- CO2 adsorbed on Ru(0001), with a quarter layer of O in hcp hollows (2×2), coverage 0.99 per nm², intact: r2SCAN+rVV10 shortest bond from adsorbate O to surface Ru 2.40 Å, largest C-O bond length change upon adsorption 0.012 Å